First-principles data

* Hg$_2$SeS (P2$_1$/m, monoclinic): HSE06+D3(BJ) (remark: doubtful: it includes the strain energy of another functional's geometry) HgS–HgSe mixing energy (Pnma endmembers as reference) 4.017 meV/atom